{"formula": "MgAl2GeN4", "sg": "I-42m", "xc": "derived from first-order quasi-harmonic phonons in HSE06 (with r2SCAN's k-mesh correction)", "relaxation strength for thermoelastic damping at 300 K from HSE06 [parts per thousand]": 2.40}